Simulation summary

Crystal; Symmetry; Theory; Remark; Energy of mixing ΔE_mix (reference states: Li2TeF6 and Na2TeF6, both in space group P312) [meV atom⁻¹]
NaLiTeF6; P312; LDA; doubtful: the cell and its end members may not have kept one structure; 24.87